Computed values

formula, space group, functional, result
Pd2AuF6, C2/m, r²SCAN+rVV10, density of states effective mass of holes 2.8 m0; effective density of states in the valence band at 300 K 1.2e+20 per cm³; ΔE to next VB (same spin) 0.31 eV
Bi2IrSe4Cl, C2/m, r²SCAN+rVV10, density of states effective mass of holes 2.2 m0; effective density of states in the valence band at 300 K 8e+19 per cm³; energy spacing of the two uppermost valence bands 0.27 eV
CaCo2Cl6, C2/m, r²SCAN+U+rVV10, density of states effective mass of holes 5.8 m0; effective density of states in the valence band at 300 K 3.5e+20 per cm³; ΔE to next VB (same spin) 0.00 eV
TlRuBr6, C2/m, r²SCAN+rVV10, density of states effective mass of holes 6.1 m0; effective density of states in the valence band at 300 K 3.8e+20 per cm³; ΔE to next VB (same spin) 0.20 eV
Cu2(OH)3Cl, P21/m, r²SCAN+rVV10, density of states effective mass of holes 4.5 m0; effective density of states in the valence band at 300 K 2.4e+20 per cm³; ΔE to next VB (same spin) 0.03 eV
C3H2AgN3O2, P21/c, r²SCAN+rVV10, density of states effective mass of holes 12 m0; effective density of states in the valence band at 300 K 1e+21 per cm³; energy spacing of the two uppermost valence bands 0.00 eV
V3SBr4Cl3, Cm, r²SCAN+U+rVV10, density of states effective mass of holes 5.8 m0; effective density of states in the valence band at 300 K 3.5e+20 per cm³; ΔE to next VB (same spin) 0.01 eV
In3HfF7, Cm, r2SCAN, density of states effective mass of holes 3.8 m0; effective density of states in the valence band at 300 K 1.9e+20 per cm³; energy spacing of the two uppermost valence bands 0.29 eV
Be2(AsO4)(OH)·2H2O, P21/c, r²SCAN+rVV10, density of states effective mass of holes 11 m0; effective density of states in the valence band at 300 K 8.6e+20 per cm³; energy spacing of the two uppermost valence bands 0.00 eV
GaH2P3O10·2H2O, P2/c, r²SCAN+rVV10, density of states effective mass of holes 7.6 m0; effective density of states in the valence band at 300 K 5.3e+20 per cm³; energy spacing of the two uppermost valence bands 0.00 eV
LiCoCl3, P21/m, r²SCAN+U+rVV10, density of states effective mass of holes 3.3 m0; effective density of states in the valence band at 300 K 1.5e+20 per cm³; ΔE to next VB (same spin) 0.09 eV
In2BrCl, Amm2, r²SCAN+rVV10, density of states effective mass of holes 0.68 m0; effective density of states in the valence band at 300 K 1.4e+19 per cm³; energy spacing of the two uppermost valence bands 1.73 eV
GdTeAt, Pmmn, r²SCAN+rVV10, density of states effective mass of holes 0.94 m0; effective density of states in the valence band at 300 K 2.3e+19 per cm³; ΔE to next VB (same spin) 0.00 eV
US2I2, C2/m, r²SCAN+rVV10, density of states effective mass of holes 19 m0; effective density of states in the valence band at 300 K 2e+21 per cm³; ΔE to next VB (same spin) 0.00 eV
AgFeCl3, C2/m, r²SCAN+U+rVV10, density of states effective mass of holes 18 m0; effective density of states in the valence band at 300 K 1.9e+21 per cm³; ΔE to next VB (same spin) 0.00 eV
AgMnCl4, C2/c, r²SCAN+U+rVV10, density of states effective mass of holes 2.7 m0; effective density of states in the valence band at 300 K 1.1e+20 per cm³; ΔE to next VB (same spin) 0.02 eV
CaGe2Br6, C2/m, r²SCAN+rVV10, density of states effective mass of holes 4.1 m0; effective density of states in the valence band at 300 K 2.1e+20 per cm³; energy spacing of the two uppermost valence bands 0.01 eV
C3H5KN4O3S, P21/c, r²SCAN+rVV10, density of states effective mass of holes 11 m0; effective density of states in the valence band at 300 K 8.6e+20 per cm³; energy spacing of the two uppermost valence bands 0.00 eV
C4H12F2Ga2N2O8P2, P-1, r²SCAN+rVV10, density of states effective mass of holes 12 m0; effective density of states in the valence band at 300 K 1.1e+21 per cm³; energy spacing of the two uppermost valence bands 0.05 eV
GeBr2, Cmce, r²SCAN+rVV10, density of states effective mass of holes 2.1 m0; effective density of states in the valence band at 300 K 7.8e+19 per cm³; energy spacing of the two uppermost valence bands 0.17 eV
AlTe, C2/m, r²SCAN+rVV10, density of states effective mass of holes 0.63 m0; effective density of states in the valence band at 300 K 1.3e+19 per cm³; energy spacing of the two uppermost valence bands 1.15 eV
C12H12ClCuN4O4S4, P-1, r²SCAN+rVV10, density of states effective mass of holes 9.7 m0; effective density of states in the valence band at 300 K 7.6e+20 per cm³; energy spacing of the two uppermost valence bands 0.00 eV
Ca2(O2)Br2, C2/m, r²SCAN+rVV10, density of states effective mass of holes 2.9 m0; effective density of states in the valence band at 300 K 1.3e+20 per cm³; energy spacing of the two uppermost valence bands 0.02 eV
Zn2(O2)F4, C2/m, r²SCAN+rVV10, density of states effective mass of holes 13 m0; effective density of states in the valence band at 300 K 1.2e+21 per cm³; ΔE to next VB (same spin) 0.16 eV
C20H12FeN8Pd, P-1, r²SCAN+rVV10, density of states effective mass of holes 5.0 m0; effective density of states in the valence band at 300 K 2.8e+20 per cm³; energy spacing of the two uppermost valence bands 0.00 eV
SmSeCl, Pmmn, r²SCAN+rVV10, density of states effective mass of holes 1.5 m0; effective density of states in the valence band at 300 K 4.7e+19 per cm³; energy spacing of the two uppermost valence bands 0.01 eV
Y2GeCl8, C2/m, r²SCAN+rVV10, density of states effective mass of holes 4.8 m0; effective density of states in the valence band at 300 K 2.6e+20 per cm³; energy spacing of the two uppermost valence bands 1.02 eV
Nd(HSeO3)(SeO3)·2H2O, P212121, r²SCAN+rVV10, density of states effective mass of holes 8.8 m0; effective density of states in the valence band at 300 K 6.6e+20 per cm³; energy spacing of the two uppermost valence bands 0.00 eV
LiAsBr4, C2/c, r²SCAN+rVV10, density of states effective mass of holes 2.0 m0; effective density of states in the valence band at 300 K 7.2e+19 per cm³; energy spacing of the two uppermost valence bands 0.02 eV
Mn2(TeO3)Br2, P21/m, r²SCAN+U+rVV10, density of states effective mass of holes 6.4 m0; effective density of states in the valence band at 300 K 4.1e+20 per cm³; ΔE to next VB (same spin) 0.00 eV
C6H6AgN3O4, P21/c, r²SCAN+rVV10, density of states effective mass of holes 6.1 m0; effective density of states in the valence band at 300 K 3.8e+20 per cm³; energy spacing of the two uppermost valence bands 0.00 eV
NaSCN·2H2O, P-1, r²SCAN+rVV10, density of states effective mass of holes 7.0 m0; effective density of states in the valence band at 300 K 4.6e+20 per cm³; energy spacing of the two uppermost valence bands 0.08 eV